Calculations on the (001) surface of WRh2Zn [P4/mmm] with the study of adsorption in HSE06+D4 (starting from r²SCAN's structures) yield a H adsorption energy (HSE06+D4) of -0.63 eV, a ΔE<sub>ads</sub>(CO) at the HSE06-D4 level of -1.83 eV and a HSE06-D4 adsorption energy of H relative to that of CO of 1.21 eV.
Calculations on the (11-3) surface of YCu2Ga3 [C2/m] with the study of adsorption in HSE06+D4 (starting from r²SCAN+rVV10's structures) yield a H adsorption energy (HSE06+D4) of -0.49 eV.
Calculations on the (001) surface of Ac3Mg2Au3In [Amm2] with the study of adsorption in HSE06+D4 (starting from r²SCAN's structures) (remark: on one of two sides that nearly tie) yield a H adsorption energy (HSE06+D4) of -0.48 eV and a HSE06-D4 adsorption energy of H relative to that of CO of 0.86 eV.
Calculations on the tetragonal TaMo<sub>2</sub>(110) surface [I4/mmm, no. 139] with the study of adsorption in HSE06+D4 (starting from r²SCAN's structures) yield a H adsorption energy (HSE06+D4) of -1.07 eV.
With the study of adsorption in HSE06+D4 (starting from r²SCAN's structures), we obtain for the (130) surface of Zr4GaN2 [Cmcm] a H adsorption energy (HSE06+D4) of -1.63 eV.
With the study of adsorption in HSE06+D4 (starting from r²SCAN's structures), we obtain for the orthorhombic CaB<sub>2</sub>C<sub>6</sub>(010) surface [Fmm2, no. 42] a H adsorption energy (HSE06+D4) of -0.21 eV.
Calculations on the trigonal NaInSb(0001) surface [P-3m1, no. 164] with the study of adsorption in HSE06+D4 (starting from r²SCAN's structures) (remark: at this coverage) yield a H adsorption energy (HSE06+D4) of 1.10 eV and a HSE06-D4 adsorption energy of H relative to that of CO of 1.11 eV.
Calculations on the orthorhombic Ca<sub>3</sub>C<sub>3</sub>Cl<sub>2</sub>(130) surface [Cmcm, no. 63] with the study of adsorption in HSE06+D4 (starting from r²SCAN's structures) (remark: at this coverage) yield a H adsorption energy (HSE06+D4) of 0.38 eV.
Calculations on the monoclinic Zr<sub>5</sub>Se<sub>2</sub>S<sub>4</sub>(10-1) surface [C2/m, no. 12] with the study of adsorption in HSE06+D4 (starting from r²SCAN's structures) yield a H adsorption energy (HSE06+D4) of -0.07 eV, a N adsorption energy (HSE06+D4) of 0.24 eV and a difference in adsorption energies ΔE<sub>ads</sub>(H) − ΔE<sub>ads</sub>(N) from D4-corrected HSE06 of -0.31 eV.
Calculations on the tetragonal PbLa<sub>2</sub>Te<sub>4</sub>(100) surface [I-42d, no. 122] with the study of adsorption in HSE06+D4 (starting from r²SCAN's structures) yield a H adsorption energy (HSE06+D4) of 0.97 eV.
Calculations on a (110)-oriented surface of monoclinic RbNbO<sub>3</sub> (rubidium niobate) [C2/m, no. 12] with the study of adsorption in HSE06+D4 (starting from r²SCAN's structures) yield a H adsorption energy (HSE06+D4) of 0.60 eV.
With the study of adsorption in HSE06+D4 (starting from r²SCAN's structures), we obtain for the orthorhombic Mg<sub>2</sub>ZnO<sub>3</sub>(110) surface [Cmc2<sub>1</sub>, no. 36] (slab: large) (remark: at this coverage) a H adsorption energy (HSE06+D4) of 0.828 eV.
With the study of adsorption in HSE06+D4 (starting from r²SCAN's structures), we obtain for the orthorhombic Rh<sub>3</sub>B(010) surface [Cmcm, no. 63] a H adsorption energy (HSE06+D4) of -0.72 eV.
With the study of adsorption in HSE06+D4 (starting from r²SCAN's structures), we obtain for the (100) surface of HfZr3C4 [Pm-3m] (remark: on one of two sides that nearly tie) a H adsorption energy (HSE06+D4) of -0.80 eV, a ΔE<sub>ads</sub>(OH) at the HSE06-D4 level of 0.15 eV and a HSE06-D4 adsorption energy of H relative to that of OH of -0.95 eV.
Calculations on the chalcopyrite MgSnP<sub>2</sub>(110) surface with the study of adsorption in HSE06+D4 (starting from r²SCAN+rVV10's structures) yield a H adsorption energy (HSE06+D4) of -0.47 eV.
With the study of adsorption in HSE06+D4 (starting from r²SCAN+rVV10's structures), we obtain for the tetragonal AgIn<sub>3</sub>Sb<sub>2</sub>Te<sub>2</sub>(114) surface [P-4m2, no. 115] (slab: large) a H adsorption energy (HSE06+D4) of 0.68 eV.
With the study of adsorption in HSE06+D4 (starting from r²SCAN's structures), we obtain for the (4-1-32) surface of Ca13Au7 [R-3] a H adsorption energy (HSE06+D4) of -0.31 eV, a ΔE<sub>ads</sub>(CO) at the HSE06-D4 level of -1.66 eV and a HSE06-D4 adsorption energy of H relative to that of CO of 1.35 eV.
Calculations on the tetragonal NdIr<sub>2</sub>Si<sub>2</sub>(001) surface [P4/nmm, no. 129] with the study of adsorption in HSE06+D4 (starting from r²SCAN's structures) yield a H adsorption energy (HSE06+D4) of -0.94 eV, a ΔE<sub>ads</sub>(CO) at the HSE06-D4 level of -2.63 eV and a HSE06-D4 adsorption energy of H relative to that of CO of 1.69 eV.
Calculations on the monoclinic Sn<sub>3</sub>WO<sub>6</sub>(100) surface [C2/c, no. 15] (slab: large) with the study of adsorption in HSE06+D4 (starting from r²SCAN's structures) yield a H adsorption energy (HSE06+D4) of 0.30 eV.
With the study of adsorption in HSE06+D4 (starting from r²SCAN's structures), we obtain for the orthorhombic TiSnSb(011) surface [Fddd, no. 70] a H adsorption energy (HSE06+D4) of -0.10 eV.
With the study of adsorption in HSE06+D4 (starting from r²SCAN's structures), we obtain for the hexagonal Zn<sub>2</sub>InGaO<sub>5</sub>(11-20) surface [P6<sub>3</sub>/mmc, no. 194] a H adsorption energy (HSE06+D4) of -0.449 eV.
With the study of adsorption in HSE06+D4 (starting from r²SCAN's structures), we obtain for the (102) facet of HgBeTe2 [I-42d, no. 122] a H adsorption energy (HSE06+D4) of 1.36 eV.
With the study of adsorption in HSE06+D4 (starting from r²SCAN's structures), we obtain for the orthorhombic perovskite strontium hafnate(001) surface [Pnma, no. 62] a H adsorption energy (HSE06+D4) of 0.734 eV.
Calculations on the (01-18) surface of Ti4C3N [R-3m] with the study of adsorption in HSE06+D4 (starting from r²SCAN's structures) yield a H adsorption energy (HSE06+D4) of -0.41 eV.